crystal & symmetry & case & method & remark & result \\
\hline
zinc-blende Si$_{0.5}$Ge$_{0.5}$ & - & Fe substituting for Si, an ordered alloy, charge -2, spin 2, about Td symmetry, nucleus: Ge with 4 Si at 2.40 Å, 9.09 Å from the atom with the most spin, mean of 12 alike & DD-PBE0 on HSE06 geometries & - & net unpaired spin inside the atomic Voronoi polyhedron -0.002 electrons \\
Br-doped ZnSe (F-43m, 3.4×10²⁰ cm⁻³, 1.56% of Se sites substituted) & - & periodic array of neutral dopants, at the undoped r2SCAN lattice, no spin-orbit coupling & r²SCAN & not checked against measurements & root-mean-square matrix element for electron scattering by dopants, multiplied by the cell volume, at wavevector transfer 0.48 Å⁻¹ and 0.94 eV from the band edge 61 eV Å³ \\
the first transition state in the aqueous cleavage of the Si-H bond of SiH2(OH)-H by HF2⁻ & - & 3 further explicit waters, etchant at 1 mol/L, associative path; at this point: Si-F forms & B3LYP-D4/C-PCM & - & Si-H bond distance (bond to the leaving group) 1.482 Å; modulus of the imaginary frequency ω$_{i}$ 31 cm-1; interatomic distance r(Si-F) for the developing bond 2.235 Å; ∠(incoming group···central atom–leaving group) 79 ° \\
atomic I adsorbed on Si-terminated PtSi(011) (axes b < a < c) precovered with 15.8 Si per nm² & - & 1.58 nm² cell & rev-vdW-DF2 & the surface itself rearranges; the layer rearranges into a lower form than its reference; the search may have missed a lower arrangement of the layer & total net Bader charge summed over the adsorbate atoms -0.47 e; change in work function due to adsorption 0.17 eV; harmonic ν$_{max}$ of the adsorbate 142 cm-1 \\
GaN(0001) covered with ¾ F per top-layer Ga & - & recoil ejection of N from the surface, kick along the outward normal to the N atom, which has 4 N-Ga bonds to the surface and lies 2.34 Å below the highest atom, 1.05 nm² cell at 0 K, one trajectory after a recoil of 11.44 eV & r2SCAN molecular dynamics & - & displacement of N along the outward surface normal after 56.39 fs 3.57 Å; displacement of N along the outward surface normal after 71.01 fs 4.03 Å \\
TaAl3 & I4/mmm & D022 structure, in compression along [100], other stresses relaxed & GGA-PBEsol & - & compressive Cauchy stress at a compressive strain of 0.8% 1.73 GPa; compressive Cauchy stress at a compressive strain of 2% 4.34 GPa; compressive Cauchy stress at a compressive strain of 4% 8.74 GPa; compressive Cauchy stress at a compressive strain of 6% 13.0 GPa; compressive Cauchy stress at a compressive strain of 8% 16.6 GPa; compressive Cauchy stress at a compressive strain of 10% 19.0 GPa \\
bond scission in adsorbed CCHCHC to give 2 CHC* on the Al/Ru-terminated surface of RuAl(110) & - & - & rev-vdW-DF2 & this method missed its lab check & E$_{a}$ from the adsorbed reactant 1.13 eV \\
AlH(CH$_{3}$)$_{2}$ adsorbed on (110)-oriented RhAl with Al/Rh termination after predeposition of 15.8 Rh atoms/nm² & - & 1.01 nm² cell & rev-vdW-DF2 & a bond is so stretched that an adsorbate may be little more than its pieces; a pose with a barely broken bond is lower; an adsorbed state may be short-lived; it may split as it lands & smallest bond length between Al of the adsorbate and Rh of the surface 2.41 Å; smallest bond length between C of the adsorbate and Rh of the surface 2.11 Å; smallest bond length between H of the adsorbate and Rh of the surface 1.60 Å; longest Al-C bond length in the adsorbate 2.45 Å \\
single Ir impurity atom in a bond-switched amorphous SiO$_{2}$ network at ordinary density & - & mean over cells' lowest sites & r²SCAN & not checked against measurements; the glass is a bond-switching model & double donor level (+/2+) above E$_{v}$ 1.19 eV; donor level (0/+) above E$_{v}$ 2.34 eV; acceptor ionization energy (-/0) 4.25 eV \\
ZrSi$_{2}$ & Cmcm & migration of the Ti interstitial, axes c < a < b & RPBE on r2SCAN geometries & not checked against measurements & migration energy along [100] 1.80 eV; migration barrier within the (010) plane 1.88 eV; upper bound on the migration barrier for three-dimensional diffusion 4.15 eV; dissolution energy of Ti at the rate-limiting saddle point (reference: bulk titanium) 3.44 eV \\
hydroxylated monoclinic HfO$_{2}$ ($\bar{1}$11) facet with 2.3 terminal OH and 2.3 μ-OH groups per nm² & - & Hf atom (bonded to 10 C and 2 Cl, and to O of the surface) of intact adsorbed HfCp2Cl2, coverage 0.76 per nm² & r2SCAN ΔSCF on r2SCAN+rVV10 geometries & not checked against measurements; less sure for a transition metal in a compound & core-level Hf 4f7/2 binding-energy shift (relative to Hf bonded to 2 Cl and 10 C in gaseous HfCp2Cl2) -0.57 eV; initial-state part of the Hf 4f7/2 shift (relative to Hf bonded to 2 Cl and 10 C in gaseous HfCp2Cl2) 0.39 eV; final-state (screening) part of the Hf 4f7/2 shift (relative to Hf bonded to 2 Cl and 10 C in gaseous HfCp2Cl2) -0.96 eV \\
luzonite Ga3AlAs4 & P-43m & Re on Al's site, an ordered alloy & r2SCAN with HSE06 band edges & spin-orbit coupling matters here, and is left out; less sure for a partly filled d or f shell; a charge may not be stable & double donor level (+/2+) above E$_{v}$ 0.07 eV; double donor level (+/2+) below E$_{c}$ 1.60 eV; acceptor ionization energy (-/0) 1.63 eV; acceptor level (-/0) below E$_{c}$ 0.04 eV \\